DFT results

formula; space group; functional; net spin moment [Bohr magnetons per atom]
C2CrMo; P4/mmm; optB88-vdW; 0.48